First-principles data

| formula | case | method | remark | reaction energy with each species adsorbed separately [eV] |
|---|---|---|---|---|
| H2(ads) → 2 H(ads) on Ru(0001) covered with 9.8 CO nm⁻² | 1.02 nm² cell | RPBE//rev-vdW-DF2 | not checked against measurements | -0.58 |
| reaction Mo((CH3)3CN)2(C2H4)Cl* → Mo((CH3)3CN)2Cl* + C2H4* on Mo(110) | - | RPBE//rev-vdW-DF2 | this method puts whole depositions too far uphill | -0.36 |